Crystal  Space group  Case  Functional  Remark  Result  experiment
BaCuBSe3  C2/m  (001) surface, 21.2 Å film  SCAN+rVV10  -  calculated minimum direct band gap 1.228 eV  -
Tl₃SeF  P2₁/m, No. 11  -  HSE06  -  calculated minimum direct band gap 1.491 eV  -
LaOH  R3̄m, No. 166  -  TASK  -  calculated minimum direct band gap 5.050 eV  -
RbSbF3Br  P-1  (010) surface, 13.6 Å film  HISS  -  calculated minimum direct band gap 5.386 eV  -
CaSn2Te3  P-3m1  -  HISS  -  calculated minimum direct band gap 1.083 eV  -
ordered Sn₀.₂₅Si₀.₇₅  Imm2, No. 44  -  HSE06  -  calculated minimum direct band gap 0.781 eV  -
ordered Cd₀.₂Zn₀.₈S₀.₆Se₀.₄  I4̄m2, No. 119  (100) surface plane, 3.9 Å film  HSE06  -  calculated minimum direct band gap 3.039 eV  -
CsYSnCl₆  P312, No. 149  (112̄0) surface plane, 7.2 Å film  HSE12s  -  calculated minimum direct band gap 4.934 eV  -
MgCd₂Se₃  C2/m, No. 12  (110) surface plane, 11.2 Å film  LDA  -  calculated minimum direct band gap 0.677 eV  -
ordered Sn₀.₅Ge₀.₅S₀.₇₅Se₁.₂₅  Pm, No. 6  -  HSE06+D3  -  calculated minimum direct band gap 1.236 eV  -
GaAlAsSb  Pmc21  (010) surface, 14.4 Å film  PBEsol  -  calculated minimum direct band gap 0.322 eV  -
Fr₂MgF₄  I4/mmm, No. 139  -  HISS  -  calculated minimum direct band gap 8.358 eV  -
NaMg₂AlS₄  I4̄2m, No. 121  (100) surface plane, 9.0 Å film  r²SCAN+rVV10  -  calculated minimum direct band gap 2.639 eV  -
K₂PtSb₂  Cmcm, No. 63  (100) surface plane, 13.8 Å film  HISS  doubtful: the cells may differ in a second way, such as a distortion that only some of them made, so their differences needn't come from the stated change  calculated minimum direct band gap 1.597 eV  -
lutetium orthovanadate  P2/c, No. 13  -  HISS  -  calculated minimum direct band gap 4.235 eV  LuVO4 (I41/amd): band gap = 3.8 eV (single crystal)
Pb₃Sn₂SeTe₄  Imm2, No. 44  (100) surface plane, 8.9 Å film  HSE06  -  calculated minimum direct band gap 0.956 eV  -
Ba₂Zn₂O₂SeTe  P3m1, No. 156  -  r²SCAN  -  calculated minimum direct band gap 1.477 eV  -
TlGeI₃  Pnma, No. 62  (010) surface plane, 8.6 Å film  HSE06  -  calculated minimum direct band gap 3.075 eV  -
vacancy-ordered double perovskite cesium hexabromostannate  -  (111) surface plane, 18.7 Å film  PBE0@PBE  -  calculated minimum direct band gap 3.364 eV  -
ordered Hf₀.₅Zr₀.₅SSe  Cm, No. 8  two-dimensional crystal, 3 layers  rev-vdW-DF2  -  calculated minimum direct band gap 0.700 eV  -
FrNa₂AsS₄  I4̄2m, No. 121  (100) surface plane, 10.8 Å film  HSE06  -  calculated minimum direct band gap 3.295 eV  -
InGa4As3Sb2  R3m  (11-20) surface, 4.2 Å film  HSE06  -  calculated minimum direct band gap 2.147 eV  -
HgZn4STe4  R3m  (11-20) surface, 8.5 Å film  EV93  -  calculated minimum direct band gap 1.694 eV  -
Fr4OCl2  I4/mmm  -  HSE06  -  calculated minimum direct band gap 1.259 eV  -
ordered Cd₀.₄Hg₀.₂Zn₀.₄Se  R3m, No. 160  (112̄0) surface plane, 4.2 Å film  r²SCAN  -  calculated minimum direct band gap 2.187 eV  -
ordered CuIn₀.₅Al₀.₅S₂  I4̄2m, No. 121  (100) surface plane, 8.1 Å film  HSE06  -  calculated minimum direct band gap 1.602 eV  -
Pb3SnS4  R-3m  (10-10) surface, 4.8 Å film  HSE06  -  calculated minimum direct band gap 1.250 eV  -
Hf2ZrSnS8  C2/m  sheet, 1 layer  HSE06+D3(BJ)  -  calculated minimum direct band gap 2.167 eV; directionally averaged hole effective mass (harmonic mean) 0.384 mₑ  -
RaSrCdSb₂  Cmc2₁, No. 36  (010) surface plane, 9.4 Å film  r²SCAN  -  calculated minimum direct band gap 0.691 eV  -
Cs₃TaO₄  I4̄2m, No. 121  -  HSE06  -  calculated minimum direct band gap 4.579 eV  -
Sb₂S₂Te  R3m, No. 160  two-dimensional crystal, 2 layers  r²SCAN  -  calculated minimum direct band gap 0.502 eV  -
PbCd₂SeTe₂  Cm, No. 8  (010) surface plane, 9.0 Å film  HSE12s  -  calculated minimum direct band gap 2.079 eV  -